{"compound": "amorphous SiO2 with 4.1 OH/nm²", "system": "full inhibitor layer of isopropanol (bound by iPrOH → C3H7O* + H*, opening a bond of the surface), 1.4 molecules per nm² in a 1.45 nm² surface cell", "method": "HSE06-D3(BJ)//r2SCAN+rVV10", "remark": "r2SCAN+rVV10 missed its lab check on layers' densities and losses; one more molecule would fit; one patch of a glass that a learned potential made; sensitive to the site; the layer with a gap isn't in its best packing; the slab has a lower form; this layer may not form", "reaction energy of putting back the most weakly held molecule [eV]": -2.12}
{"compound": "single Ru adatom on Cu(111) covered by one pseudomorphic Al layer", "method": "r2SCAN+rVV10", "remark": "this method missed its lab check on metal adatoms; the added element's arrangement is assumed; one such structure, met by chance", "adsorption energy from the free atom, once it has entered or rearranged the surface [eV]": -8.292}
{"compound": "clean Ru(0001) surface", "system": "reaction WF6 → WF5* + F*, in-plane cell area 1.01 nm²", "method": "r2SCAN+rVV10", "Bader charge of the reacting Ru atom at the transition state [e]": -0.15, "Bader charge of the reacting W atom at the transition state [e]": 2.65, "Bader charge of the reacting F atom at the transition state [e]": -0.68}
{"compound": "gaseous BBr3(NHMe2)", "method": "PBE0-D3(BJ)", "dipole moment [D]": 6.40, "HOMO energy [eV]": -7.28, "computed HOMO-LUMO gap [eV]": 6.59, "zero-point energy [kJ/mol]": 272.5, "standard entropy at 298 K [J/(mol K)]": 420, "harmonic wavenumber of the strongest infrared band [cm-1]": 705}
{"compound": "SiO2/Si(001)", "system": "O atom (bonded to 2 Si at 1.60 Å with an angle of 152°; 3.9 Å from the defect's centre; 2.6 Å into the amorphous SiO2 from the interface) at an O vacancy (charge 0; 3.9 Å into the amorphous SiO2 from the interface) in a stack", "method": "PBEsol ΔSCF on HSE06 geometries", "remark": "atoms' shifts narrowly missed their lab check; one small model of the interface", "core-level O 1s binding-energy shift (relative to the mean line inside the amorphous SiO2 without the defect) [eV]": -0.35, "initial-state part of the O 1s shift (relative to the mean line inside the amorphous SiO2 without the defect) [eV]": -0.13, "final-state (screening) part of the O 1s shift (relative to the mean line inside the amorphous SiO2 without the defect) [eV]": -0.22}
{"compound": "bare Mo(110)", "system": "reaction MoCl5 → MoCl4* + Cl* at a full inhibitor layer of HCOOH (bound by HCOOH → CHO2* + ½ H2; 7.2 per nm²), less one molecule per cell,, 1.54 nm² cell", "method": "rev-vdW-DF2//r2SCAN+rVV10", "remark": "not checked against measurements; from a constrained structure, not a true saddle; the inhibitors move aside, over an unknown barrier", "transition-state energy (relative to the separated reactants) [eV]": -1.24, "activation barrier (from the adsorbed state) [eV]": 0.85}
{"compound": "NH3 adsorbed on bare monoclinic WO3(001)", "system": "coverage 0.92 per nm², intact", "method": "r2SCAN+rVV10", "shortest bond from adsorbate N to surface W [Å]": 2.33, "shortest hydrogen bond (N-H···O, from the adsorbate's H to the acceptor) [Å]": 2.12, "largest change in N-H bond length on adsorption [Å]": 0.007}
{"compound": "ZnInGaO4", "space_group": "R3m", "system": "Cr on Zn's site, ordered model, charge +2, 2 unpaired electrons, no free-carrier scattering, 1e20 defects/cm³", "method": "PBEsol (partly with r2SCAN force constants) + T-matrix and Boltzmann transport", "remark": "the same calculation in r2SCAN missed its lab check on dopants that give free carriers; the defect's scattering is probably a little low; leaves out scattering by the defect's spin or reorientation; the real, disordered material conducts heat much less well", "lattice thermal conductivity at 300 K (perpendicular to c) [W/(m K)]": 21.5, "lattice thermal conductivity at 300 K (along c) [W/(m K)]": 16.4}
{"compound": "amorphous Al2O3 with 7.2 OH/nm²", "system": "reaction O-H* + WOCl4 → O-WOCl3* + HCl, A = 1.11 nm², P = 10 Pa", "method": "transition-state theory on rev-vdW-DF2//r2SCAN+rVV10", "remark": "not checked against measurements; one patch of a glass that a learned potential made; other bonds change too; the slab has a lower form", "Arrhenius activation energy of desorption of the gaseous product (250 °C) [eV]": 0.34, "log10 of the rate constant of desorption of the gaseous product in s⁻¹ (250 °C)": 11.0}
{"compound": "electron-impact ion-pair formation from gas-phase Ga(SiH3)3 yielding Ga(SiH3)2⁺ and SiH3⁻", "method": "B2GP-PLYP-D3(BJ)//ωB97X-D3(BJ)", "remark": "not checked against measurements", "thermochemical threshold energy at 0 K [eV]": 7.70}
{"compound": "aqueous cleavage of the Si-O bond of SiF3-OSiH3 (a cluster model of SiO2) by water (helped by NH4⁺)", "system": "3 added explicit waters, c(etchant) = 1 mol/L, along the associative path", "method": "LC-ωPBE-D3(BJ)/SMD//B3LYP-D4", "remark": "this method missed its lab check", "Gibbs energy barrier at 25 °C (largest rise from the reactants or any minimum reached first) [kJ/mol]": 46.8, "log10 of the Eyring rate per bond in s⁻¹ (25 °C, 1 mol/L of etchant)": 4.6}
{"compound": "Ca+Zr co-substituted rocksalt AlN (cation-site fractions: 8.33% Ca, 8.33% Zr)", "system": "zero pressure, one Al40Ca4Zr4N48 SQS", "method": "DFT (LDA)", "remark": "not checked against measurements", "lattice constant a [Å]": 4.150}
{"compound": "monoclinic HfO2", "space_group": "No. 14", "system": "In–vacancy defect pair (In_Hf–V_O), on O bonded to 3 Hf at 2.08 Å on average, magnetization 1 μB per cell at charge +2 and 0 μB per cell at charge +1", "method": "DD-r2SCAN", "remark": "such values missed their lab check", "effective phonon energy (charge +2, along the +2/+1 configuration coordinate) [meV]": 27, "relaxation energy (charge +1, from the geometry of charge +2) [eV]": 1.44, "Huang Rhys factor (charge +1, from the geometry of charge +2)": 42, "effective phonon energy (charge +1, along the +2/+1 configuration coordinate) [meV]": 30, "emission width at 0 K (electron capture at charge +2) [eV]": 0.57}
{"compound": "β-Si3N4", "space_group": "No. 176", "system": "substitutional Sb impurity at the N site, charge -1, spin 1/2, on the N site with 3 Si at a mean 1.74 Å, about Cs symmetry, nucleus: N with 3 Si at 1.73 to 1.77 Å, 3.09 Å from the atom with the most spin", "method": "r2SCAN on HSE06 geometries", "remark": "this charge is never the stable one", "quadrupole coupling eQVzz/h of ¹⁴N [MHz]": -2.25, "net spin on the atom (in its Voronoi cell) [electrons]": 0.058}
{"compound": "GaN(10-10), with one OH on each top Ga and one H on each top N", "system": "etch step *Ga + *OH + HCl(g) + H2O(g) → *Ga-Cl + H2O(g) + H2O(g) (HCl turning OH into H2O, with H2O as the proton's relay), 0.99 nm² cell", "method": "HSE06-D3(BJ)//r2SCAN+rVV10", "computed gap of the thin slab with its surface states (before the step) [eV]": 3.84, "highest occupied level of the slab (before the step, relative to vacuum) [eV]": -7.13, "lowest unoccupied level of the slab (before the step, relative to vacuum) [eV]": -3.30, "computed gap of the thin slab with its surface states (at the transition state) [eV]": 3.82, "computed gap of the thin slab with its surface states (after the step, with any gaseous product gone) [eV]": 3.85, "highest occupied level of the slab (after the step, with any gaseous product gone, relative to vacuum) [eV]": -7.42}
{"compound": "Si(111), with one H on each top Si atom", "system": "reaction Si-H* + Hf(NEtMe)4 → Si-Hf(NEtMe)3* + HNEtMe (ligand exchange on a hydrogen-ended surface), 1.15 nm² cell", "method": "HSE06-D3(BJ)//r2SCAN+rVV10", "remark": "not checked against measurements; crowded by its periodic images", "activation barrier (from the adsorbed state) [eV]": 0.62, "transition-state energy (relative to the separated reactants) [eV]": -0.30, "reverse barrier (from the adsorbed products) [eV]": 0.32}
{"compound": "wurtzite-type Al0.67Sc0.33N with gadolinium substituted on 2.08% of the cation sites", "system": "zero stress, one Al31Sc16GdN48 SQS supercell, coherent switching path through the planar layered-hexagonal structure", "method": "r2SCAN+rVV10", "remark": "this method missed its lab check; real films switch at far lower fields", "intrinsic coercive field from the path's steepest slope (forward) [MV/cm]": 12.8, "intrinsic coercive field from the path's steepest slope (backward) [MV/cm]": 13.2}
{"compound": "gas-phase reaction [SrBr2]2 → 2 SrBr2", "method": "ωB97M(2)//PBE0-D3(BJ)", "remark": "not checked against measurements", "dissociation enthalpy at 298 K [kJ/mol]": 228.9}
{"compound": "the reaction Al(C2H5)2(acac)* → Al(C2H5)(acac)* + C2H5* on Al/Rh-terminated RhAl(110)", "system": "acac: acetylacetonate", "method": "harmonic transition-state theory on RPBE//rev-vdW-DF2", "remark": "DFT didn't follow the whole path; the reactant is unbound in this method, so this means little", "log10 of the forward rate constant in s⁻¹ (200 °C)": 6.1, "log10 of the forward rate constant in s⁻¹ (300 °C)": 7.1, "log10 of the forward rate constant in s⁻¹ (400 °C)": 7.8}
{"compound": "amorphous oxide with a metal composition of In:Ga:Zn = 1:2:1", "system": "O atom (bonded to 3 In and 1 Zn; 2.93 Å from the defect) at an O vacancy (charge 0; the missing O was bonded to 3 In and 1 Ga; nearest metals In at 1.3 Å, Ga at 2.0 Å, In at 2.4 Å, In at 2.5 Å and Zn at 3.1 Å)", "method": "DFT-r2SCAN", "remark": "not checked against measurements; a learned potential made the glass; with the core hole its sign may differ", "initial-state O 1s binding-energy shift (relative to its element's mean in the defect-free film) [eV]": 0.21, "initial-state O 1s binding-energy shift (relative to the same atom without the defect) [eV]": -0.05}
{"compound": "reaction IrCl(CO)3* + Al* → Ir(CO)3* + AlCl* on the Ir(111) surface", "method": "harmonic transition-state theory on optB88-vdW//rev-vdW-DF2", "remark": "the same calculation in rev-vdW-DF2 missed its lab check on barriers", "log10 of the forward rate constant in s⁻¹ (200 °C, per site at unit coverages)": 11.8, "log10 of the forward rate constant in s⁻¹ (300 °C, per site at unit coverages)": 11.9, "log10 of the forward rate constant in s⁻¹ (400 °C, per site at unit coverages)": 12.0, "log10 of the backward rate constant in s⁻¹ (300 °C, per site at unit coverages)": -0.1}
{"compound": "BCl3 adsorbed on bare Ni(111)", "system": "coverage 1.20 per nm², intact", "method": "rev-vdW-DF2", "remark": "at best metastable, as a reacted form is lower in r2SCAN+rVV10", "shortest bond from adsorbate Cl to surface Ni [Å]": 2.32}
{"compound": "gas-phase dissociation SnH2(iPr) → SnH2 + iPr", "method": "CCSD(T)//ωB97X-D3(BJ)", "remark": "not checked against measurements", "bond dissociation energy at 0 K [eV]": 1.43}
{"compound": "bixbyite In2O3", "system": "V_In-mediated Y_In diffusion, path: the lowest for long-range travel, charge -3", "method": "DFT-r2SCAN", "remark": "not checked against measurements", "migration barrier [eV]": 2.36}